When Y3Pa4C10 in C2/m is calculated with DFT (r2SCAN), the area of the smallest commensurate cell on diamond(001) with at most 2% strain is 57 Å².